Calculated properties

Formula; System; Theory; Remark; Migration barrier of the interstitial H (along [-101]) [eV]; Migration barrier of the interstitial H (along [1-21]) [eV]
H diffusion along the Cu(111)/Si-terminated 3C-SiC(111) coincidence interface; 13:9 lattice match, 13.9° rotation, strains of -1.4% and -1.4% in SiC; DFT (PBEsol); "the same calculation in r2SCAN missed its lab check; an idealized interface"; 0.40; 0.40